Computed values

Task: estimate the binary-encounter-Bethe (BEB) theory on Hartree-Fock orbitals with an ωB97M-V threshold result for gaseous SnS2 (name: tin disulfide) (remark: not checked against measurements).
Answer: total electron-impact ionization cross section at 10 eV 0.0980 Å², total electron-impact ionization cross section at 12 eV 1.08 Å², total electron-impact ionization cross section at 15 eV 3.29 Å², total electron-impact ionization cross section at 20 eV 6.29 Å², total electron-impact ionization cross section at 30 eV 9.54 Å² and total electron-impact ionization cross section at 50 eV 11.4 Å²

Task: estimate the binary-encounter-Bethe (BEB) theory on Hartree-Fock orbitals with an ωB97M-V threshold result for gaseous PH2Et (name: ethylphosphine) (remark: not checked against measurements).
Answer: total electron-impact ionization cross section at 10 eV 0.107 Å², total electron-impact ionization cross section at 12 eV 0.524 Å², total electron-impact ionization cross section at 15 eV 1.50 Å², total electron-impact ionization cross section at 20 eV 3.79 Å², total electron-impact ionization cross section at 30 eV 7.02 Å² and total electron-impact ionization cross section at 50 eV 9.48 Å²

Q: What does binary-encounter-Bethe (BEB) theory on Hartree-Fock orbitals with an ωB97M-V threshold give for gaseous ReI5 (name: rhenium pentaiodide) (remark: not checked against measurements; its ionization threshold is unsure; Hartree-Fock's electronic state may differ from DFT's)?
A: The total electron-impact ionization cross section at 10 eV is 0.758 Å², the total electron-impact ionization cross section at 12 eV is 3.46 Å², the total electron-impact ionization cross section at 15 eV is 8.87 Å², the total electron-impact ionization cross section at 20 eV is 16.6 Å², the total electron-impact ionization cross section at 30 eV is 25.0 Å² and the total electron-impact ionization cross section at 50 eV is 29.7 Å².

Task: estimate the binary-encounter-Bethe (BEB) theory on Hartree-Fock orbitals with an ωB97M-V threshold result for gaseous La(SH)3 (name: tris(sulfanyl)lanthanum) (remark: not checked against measurements; Hartree-Fock's electronic state may differ from DFT's).
Answer: total electron-impact ionization cross section at 10 eV 0.0940 Å², total electron-impact ionization cross section at 12 eV 1.77 Å², total electron-impact ionization cross section at 15 eV 4.72 Å², total electron-impact ionization cross section at 20 eV 9.10 Å², total electron-impact ionization cross section at 30 eV 13.9 Å² and total electron-impact ionization cross section at 50 eV 17.2 Å²

Q: What does binary-encounter-Bethe (BEB) theory on Hartree-Fock orbitals with an ωB97M-V threshold give for gaseous Si(OMe)2 (name: dimethoxosilicon) (remark: not checked against measurements)?
A: The total electron-impact ionization cross section at 10 eV is 0.150 Å², the total electron-impact ionization cross section at 12 eV is 0.553 Å², the total electron-impact ionization cross section at 15 eV is 1.52 Å², the total electron-impact ionization cross section at 20 eV is 3.65 Å², the total electron-impact ionization cross section at 30 eV is 7.25 Å² and the total electron-impact ionization cross section at 50 eV is 10.4 Å².

Q: What does binary-encounter-Bethe (BEB) theory on Hartree-Fock orbitals with an ωB97M-V threshold give for gaseous HfCp2Cl2 (name: dichlorobis(cyclopentadienyl)hafnium) (remark: not checked against measurements; Hartree-Fock's electronic state may differ from DFT's)?
A: The total electron-impact ionization cross section at 10 eV is 0.370 Å², the total electron-impact ionization cross section at 12 eV is 1.63 Å², the total electron-impact ionization cross section at 15 eV is 4.95 Å², the total electron-impact ionization cross section at 20 eV is 11.5 Å², the total electron-impact ionization cross section at 30 eV is 21.1 Å² and the total electron-impact ionization cross section at 50 eV is 29.0 Å².

Task: estimate the binary-encounter-Bethe (BEB) theory on Hartree-Fock orbitals with an ωB97M-V threshold result for gaseous In(O2CH) (name: (formato)indium) (remark: not checked against measurements).
Answer: total electron-impact ionization cross section at 10 eV 0.130 Å², total electron-impact ionization cross section at 12 eV 0.494 Å², total electron-impact ionization cross section at 15 eV 1.29 Å², total electron-impact ionization cross section at 20 eV 2.75 Å², total electron-impact ionization cross section at 30 eV 5.07 Å² and total electron-impact ionization cross section at 50 eV 7.44 Å²

Task: estimate the binary-encounter-Bethe (BEB) theory on Hartree-Fock orbitals with an ωB97M-V threshold result for gaseous Se(CF3)Cl (name: chloro(trifluoromethyl)selenium) (remark: not checked against measurements).
Answer: total electron-impact ionization cross section at 10 eV 0.0241 Å², total electron-impact ionization cross section at 12 eV 0.377 Å², total electron-impact ionization cross section at 15 eV 1.11 Å², total electron-impact ionization cross section at 20 eV 2.89 Å², total electron-impact ionization cross section at 30 eV 6.04 Å² and total electron-impact ionization cross section at 50 eV 9.16 Å²

Q: What does binary-encounter-Bethe (BEB) theory on Hartree-Fock orbitals with an ωB97M-V threshold give for gaseous RhH(OAc)2 (name: bis(acetato)hydridorhodium) (remark: not checked against measurements; Hartree-Fock's electronic state may differ from DFT's)?
A: The total electron-impact ionization cross section at 10 eV is 0.0615 Å², the total electron-impact ionization cross section at 12 eV is 0.244 Å², the total electron-impact ionization cross section at 15 eV is 1.15 Å², the total electron-impact ionization cross section at 20 eV is 4.40 Å², the total electron-impact ionization cross section at 30 eV is 10.3 Å² and the total electron-impact ionization cross section at 50 eV is 16.1 Å².

Q: What does binary-encounter-Bethe (BEB) theory on Hartree-Fock orbitals with an ωB97M-V threshold give for gaseous RuCl2(NH2) (name: amidodichlororuthenium) (remark: not checked against measurements; Hartree-Fock's electronic state may differ from DFT's)?
A: The total electron-impact ionization cross section at 10 eV is 0.0779 Å², the total electron-impact ionization cross section at 12 eV is 0.334 Å², the total electron-impact ionization cross section at 15 eV is 1.80 Å², the total electron-impact ionization cross section at 20 eV is 4.82 Å², the total electron-impact ionization cross section at 30 eV is 8.95 Å² and the total electron-impact ionization cross section at 50 eV is 12.4 Å².

Q: What does binary-encounter-Bethe (BEB) theory on Hartree-Fock orbitals with an ωB97M-V threshold give for gaseous SnMe3(SiH3) (name: trimethyl(silyl)tin) (remark: not checked against measurements)?
A: The total electron-impact ionization cross section at 10 eV is 0.177 Å², the total electron-impact ionization cross section at 12 eV is 0.977 Å², the total electron-impact ionization cross section at 15 eV is 2.75 Å², the total electron-impact ionization cross section at 20 eV is 7.13 Å², the total electron-impact ionization cross section at 30 eV is 12.9 Å² and the total electron-impact ionization cross section at 50 eV is 16.9 Å².

Task: estimate the binary-encounter-Bethe (BEB) theory on Hartree-Fock orbitals with an ωB97M-V threshold result for gaseous ZnCpMe (name: (cyclopentadienyl)(methyl)zinc) (remark: not checked against measurements).
Answer: total electron-impact ionization cross section at 10 eV 0.521 Å², total electron-impact ionization cross section at 12 eV 1.47 Å², total electron-impact ionization cross section at 15 eV 2.93 Å², total electron-impact ionization cross section at 20 eV 6.25 Å², total electron-impact ionization cross section at 30 eV 11.2 Å² and total electron-impact ionization cross section at 50 eV 15.3 Å²

Task: estimate the binary-encounter-Bethe (BEB) theory on Hartree-Fock orbitals with an ωB97M-V threshold result for gaseous V(SH)4 (name: tetrakis(sulfanyl)vanadium) (remark: not checked against measurements; its ionization threshold is unsure; Hartree-Fock's electronic state may differ from DFT's).
Answer: total electron-impact ionization cross section at 10 eV 0.303 Å², total electron-impact ionization cross section at 12 eV 1.12 Å², total electron-impact ionization cross section at 15 eV 3.73 Å², total electron-impact ionization cross section at 20 eV 8.34 Å², total electron-impact ionization cross section at 30 eV 14.0 Å² and total electron-impact ionization cross section at 50 eV 18.0 Å²

Q: What does binary-encounter-Bethe (BEB) theory on Hartree-Fock orbitals with an ωB97M-V threshold give for gaseous Ir(OAc)3 (name: tris(acetato)iridium) (remark: not checked against measurements; Hartree-Fock's electronic state may differ from DFT's)?
A: The total electron-impact ionization cross section at 10 eV is 0.228 Å², the total electron-impact ionization cross section at 12 eV is 0.550 Å², the total electron-impact ionization cross section at 15 eV is 1.83 Å², the total electron-impact ionization cross section at 20 eV is 6.16 Å², the total electron-impact ionization cross section at 30 eV is 14.3 Å² and the total electron-impact ionization cross section at 50 eV is 22.2 Å².

Q: What does binary-encounter-Bethe (BEB) theory on Hartree-Fock orbitals with an ωB97M-V threshold give for gaseous WO(OH) (name: hydroxooxotungsten) (remark: not checked against measurements; Hartree-Fock's electronic state may differ from DFT's)?
A: The total electron-impact ionization cross section at 10 eV is 0.124 Å², the total electron-impact ionization cross section at 12 eV is 0.440 Å², the total electron-impact ionization cross section at 15 eV is 1.16 Å², the total electron-impact ionization cross section at 20 eV is 2.83 Å², the total electron-impact ionization cross section at 30 eV is 5.14 Å² and the total electron-impact ionization cross section at 50 eV is 7.07 Å².

Q: What does binary-encounter-Bethe (BEB) theory on Hartree-Fock orbitals with an ωB97M-V threshold give for gaseous SiH(OH)2 (name: hydridodihydroxosilicon) (remark: not checked against measurements)?
A: The total electron-impact ionization cross section at 10 eV is 0.267 Å², the total electron-impact ionization cross section at 12 eV is 0.515 Å², the total electron-impact ionization cross section at 15 eV is 0.924 Å², the total electron-impact ionization cross section at 20 eV is 2.19 Å², the total electron-impact ionization cross section at 30 eV is 4.29 Å² and the total electron-impact ionization cross section at 50 eV is 6.13 Å².

Q: What does binary-encounter-Bethe (BEB) theory on Hartree-Fock orbitals with an ωB97M-V threshold give for gaseous PCl2(NEtMe) (name: dichloro(ethylmethylamino)phosphine) (remark: not checked against measurements)?
A: The total electron-impact ionization cross section at 10 eV is 0.145 Å², the total electron-impact ionization cross section at 12 eV is 0.684 Å², the total electron-impact ionization cross section at 15 eV is 2.36 Å², the total electron-impact ionization cross section at 20 eV is 6.57 Å², the total electron-impact ionization cross section at 30 eV is 12.8 Å² and the total electron-impact ionization cross section at 50 eV is 18.0 Å².

Task: estimate the binary-encounter-Bethe (BEB) theory on Hartree-Fock orbitals with an ωB97M-V threshold result for gaseous SiMe3(CH2Ph) (name: (benzyl)trimethylsilane) (remark: not checked against measurements).
Answer: total electron-impact ionization cross section at 10 eV 0.535 Å², total electron-impact ionization cross section at 12 eV 1.42 Å², total electron-impact ionization cross section at 15 eV 3.72 Å², total electron-impact ionization cross section at 20 eV 9.61 Å², total electron-impact ionization cross section at 30 eV 18.3 Å² and total electron-impact ionization cross section at 50 eV 25.4 Å²

Q: What does binary-encounter-Bethe (BEB) theory on Hartree-Fock orbitals with an ωB97M-V threshold give for gaseous TeF (name: tellurium monofluoride) (remark: not checked against measurements)?
A: The total electron-impact ionization cross section at 10 eV is 0.177 Å², the total electron-impact ionization cross section at 12 eV is 0.741 Å², the total electron-impact ionization cross section at 15 eV is 1.55 Å², the total electron-impact ionization cross section at 20 eV is 2.69 Å², the total electron-impact ionization cross section at 30 eV is 4.28 Å² and the total electron-impact ionization cross section at 50 eV is 5.39 Å².

Task: estimate the binary-encounter-Bethe (BEB) theory on Hartree-Fock orbitals with an ωB97M-V threshold result for gaseous IrH2 (name: iridium dihydride) (remark: not checked against measurements; Hartree-Fock's electronic state may differ from DFT's).
Answer: total electron-impact ionization cross section at 10 eV 0.143 Å², total electron-impact ionization cross section at 12 eV 0.716 Å², total electron-impact ionization cross section at 15 eV 2.03 Å², total electron-impact ionization cross section at 20 eV 3.97 Å², total electron-impact ionization cross section at 30 eV 6.21 Å² and total electron-impact ionization cross section at 50 eV 7.70 Å²

Q: What does binary-encounter-Bethe (BEB) theory on Hartree-Fock orbitals with an ωB97M-V threshold give for gaseous FeI2(CO)3 (name: tricarbonyldiiodoiron) (remark: not checked against measurements; Hartree-Fock's electronic state may differ from DFT's; a ground state's spin is unsure)?
A: The total electron-impact ionization cross section at 10 eV is 0.613 Å², the total electron-impact ionization cross section at 12 eV is 2.58 Å², the total electron-impact ionization cross section at 15 eV is 5.56 Å², the total electron-impact ionization cross section at 20 eV is 9.31 Å², the total electron-impact ionization cross section at 30 eV is 15.0 Å² and the total electron-impact ionization cross section at 50 eV is 19.4 Å².

Q: What does binary-encounter-Bethe (BEB) theory on Hartree-Fock orbitals with an ωB97M-V threshold give for gaseous Et2S (name: diethyl sulfide) (remark: not checked against measurements)?
A: The total electron-impact ionization cross section at 10 eV is 0.385 Å², the total electron-impact ionization cross section at 12 eV is 0.931 Å², the total electron-impact ionization cross section at 15 eV is 2.24 Å², the total electron-impact ionization cross section at 20 eV is 5.48 Å², the total electron-impact ionization cross section at 30 eV is 10.2 Å² and the total electron-impact ionization cross section at 50 eV is 14.1 Å².

Task: estimate the binary-encounter-Bethe (BEB) theory on Hartree-Fock orbitals with an ωB97M-V threshold result for gaseous MoClBr3 (name: tribromochloromolybdenum) (remark: not checked against measurements; Hartree-Fock's electronic state may differ from DFT's).
Answer: total electron-impact ionization cross section at 10 eV 0.203 Å², total electron-impact ionization cross section at 12 eV 0.618 Å², total electron-impact ionization cross section at 15 eV 2.88 Å², total electron-impact ionization cross section at 20 eV 7.66 Å², total electron-impact ionization cross section at 30 eV 13.4 Å² and total electron-impact ionization cross section at 50 eV 17.6 Å²

Q: What does binary-encounter-Bethe (BEB) theory on Hartree-Fock orbitals with an ωB97M-V threshold give for gaseous GeF(NH2)2 (name: diamidofluorogermanium) (remark: not checked against measurements)?
A: The total electron-impact ionization cross section at 10 eV is 0.135 Å², the total electron-impact ionization cross section at 12 eV is 0.378 Å², the total electron-impact ionization cross section at 15 eV is 1.08 Å², the total electron-impact ionization cross section at 20 eV is 2.63 Å², the total electron-impact ionization cross section at 30 eV is 5.37 Å² and the total electron-impact ionization cross section at 50 eV is 7.87 Å².